Simulation summary

Formula & Space group & Case & Functional & Remark & Base-10 logarithm of the permeability in atoms per meter per second at 100 °C & Base-10 logarithm of the permeability in atoms per meter per second at 400 °C & Base-10 logarithm of the permeability in atoms per meter per second at 800 °C \\
\hline
TiSi2 & Cmcm & N migration by the interstitial mechanism, in the fastest direction, along [001], under 1 bar of N2, as if the solution stayed dilute and no compound formed & r2SCAN+rVV10 + harmonic transition-state theory on rescaled r2SCAN geometries and vibrations & not checked against measurements; an unconverged hop may be higher & -11.0 & 1.9 & 7.9 \\
cubic nickel silicide (NiSi$_2$) & #225 & He diffusing interstitially, He takes an Si lattice site and ejects that atom along the path, under 1 bar of He gas, ideal dilute solution with no compound formed & r2SCAN+rVV10 + harmonic transition-state theory on rescaled r2SCAN geometries and vibrations & not checked against measurements; a lower path may have been missed & -53.8 & -22.4 & -7.8 \\
hexagonal tantalum nitride (TaN) & #187 & Cl diffusing interstitially, kick-out configuration with Cl in place of N at the energy minimum, transport along the fastest axis [001], HCl/H$_2$ atmosphere with 1 bar of each gas, hypothetical dilute solution with no compound forming & PBEsol + harmonic transition-state theory on rescaled r2SCAN geometries and vibrations & not checked against measurements; the small cell strains the interstitial, raising its energy; the small cell strains the saddle, raising its energy; a lower path may have been missed; reaching this path from the most stable site may cost more & -164.0 & -83.3 & -45.9 \\
W & Pm-3n & Br migration by the interstitial mechanism, under 1 bar of Br2, as if the solution stayed dilute and no compound formed & RPBE + harmonic transition-state theory on rescaled r2SCAN geometries and vibrations & not checked against measurements; the small cell strains the saddle, raising its energy & -115.6 & -56.4 & -28.9 \\
cubic cobalt silicide (CoSi) & #198 & S diffusing interstitially, S$_2$ atmosphere at 1 bar, treated as a dilute solid solution with no compound precipitation & r2SCAN+rVV10 + harmonic transition-state theory on rescaled r2SCAN geometries and vibrations & not checked against measurements; the small cell strains the interstitial, raising its energy; the small cell strains the saddle, raising its energy & -75.1 & -34.4 & -15.5 \\
CoSi2 & Fm-3m & P migration by the interstitial mechanism, at rest P takes a site of Co and pushes that atom out, under 1 bar each of PH3 and H2, as if the solution stayed dilute and no compound formed & PBEsol + harmonic transition-state theory on rescaled r2SCAN geometries and vibrations & not checked against measurements; reaching this path from the most stable site may cost more & -23.0 & -2.3 & 7.4 \\
tetragonal ruthenium oxide (RuO$_2$) & #136 & Ar diffusing interstitially, [001] direction (fastest transport), Ar partial pressure 1 bar, extrapolated from infinite dilution, compounds not considered & RPBE + harmonic transition-state theory on rescaled r2SCAN geometries and vibrations & not checked against measurements; run without spin, though r2SCAN would give the crystal moments; the small cell strains the interstitial, raising its energy; reaching this path from the most stable site may cost more & -114.0 & -56.8 & -30.3 \\
ZrC & Fm-3m & O migration by the interstitial mechanism, at rest O takes a site of C and pushes that atom out, under 1 bar of O2, as if the solution stayed dilute and no compound formed & r2SCAN+rVV10 + harmonic transition-state theory on rescaled r2SCAN geometries and vibrations & not checked against measurements; reaching this path from the most stable site may cost more; beyond the dilute limit, so only a formal value & 5.4 & 11.0 & 13.7 \\